formula, symmetry, case, theory, remark, surface energy γ [J/m^2], experiment
ZnMg2O3 (010) surface, #71, 6.4 Å thick film, rigid-ion Morse (force field), -, 1.07, -
chalcopyrite copper gallium diselenide (110) surface, -, 6.0 Å thick film, r²SCAN+D3(BJ), doubtful: it includes the strain energy of another functional's geometry, 0.54, -
InScLi2O4 (100) surface, #119, 6.4 Å thick film, PBEsol, -, 0.87, -
CuPt-type In0.5Al0.5P (11-20) surface, -, 8.0 Å thick film, r²SCAN+D3(BJ), doubtful: it includes the strain energy of another functional's geometry, 0.95, -
zinc telluride (110) surface, -, 17.2 Å thick film, RPBE, doubtful: it includes the strain energy of another functional's geometry, 0.19, "surface energy 0.56 J/m² ((110) face, fracture energy, fracture experiments)"
MoWC (001) surface, #14, 9.1 Å thick film, LDA, doubtful: it includes the strain energy of another functional's geometry, 3.74, -
In4Ba (100) surface, #139, 9.9 Å thick film, PBEsol, -, 0.58, -
NiCoGeSi (010) surface, #31, 10.7 Å thick film, AM05, doubtful: it includes the strain energy of another functional's geometry, 2.45, -
yttrium oxide (001) surface, #114, 11.7 Å thick film, optB88-vdW, doubtful: it includes the strain energy of another functional's geometry, 1.49, "Y2O3 (cubic, Ia-3): mean surface energy 1.66 J/m² (surface enthalpy)"
ordered PtCd0.5Zn0.5 (110) surface, #123, 6.1 Å thick film, PBEsol, -, 1.56, -
ordered Cd0.25Zn0.75S (11-20) surface, #156, 5.9 Å thick film, PBE, -, 0.37, -
ZrTiO4, I-4m2, "(100) surface, 3.9 Å film", LDA, -, 0.84, -